Calculated properties

intermetallic RuCoPtIr in P4mm, on the lattice of RuCoPtNi; r²SCAN+rVV10; mean density of states in a window of roughly ±0.2 eV centred on EF 0.847 states/eV per atom; mean magnitude of the group velocity on the Fermi surface 4.430 10⁵ m/s; spin polarisation of the electronic states near the Fermi level -27.14 %; largest atomic spin magnetic moment 1.682 μ_B
intermetallic Fe2PtPdNi4 in Pmmm, -2% biaxial strain in the (001) plane; EAM (force field); volume per atom 12 Å^3/atom